Si₅C₂Sn₃ (Cm), uniaxial [010] strain of +2%
functional: DFT-PBEsol
electronic DOS in a window of about ±0.2 eV centered on the Fermi energy: 0.201 states/eV per atom